Simulation summary

wurtzite AlN, Hf atom occupying an Al lattice site neighboring a vacancy on the Al sublattice (Hf_Al–V_Al), charge 0, spin 1, about Cs symmetry, nucleus: Al with 4 N at 1.87 to 1.89 Å, 1.89 Å from the atom with the most spin, mean of 2 alike by HSE06 (remark: the isotropic part lacks core polarization) → principal ²⁷Al hyperfine coupling of smallest magnitude -11.5 MHz, principal ²⁷Al hyperfine coupling of second-largest magnitude -13.3 MHz, principal ²⁷Al hyperfine coupling of largest magnitude -13.7 MHz
α-Al2O3 (R-3c), Bi on Al's site, charge +1, spin 1/2, about C3 symmetry, nucleus: Al with 6 O at 1.84 to 2.01 Å, 2.93 Å from the atom with the most spin by HSE06 (remark: the isotropic part lacks core polarization) → principal ²⁷Al hyperfine coupling of smallest magnitude -2.66 MHz, principal ²⁷Al hyperfine coupling of second-largest magnitude -3.58 MHz, principal ²⁷Al hyperfine coupling of largest magnitude -3.58 MHz